* Pd5GeSi in P4/mmm: r2SCAN Pd 4d PDOS per atom integrated over occupied states 9.3, occupied Pd 4d band centre relative to EF -3.24 eV, Ge 4s PDOS per atom integrated over occupied states 1.5, occupied Ge 4s band centre relative to EF -8.72 eV, Ge 4p PDOS per atom integrated over occupied states 2.6, occupied Ge 4p band centre relative to EF -4.31 eV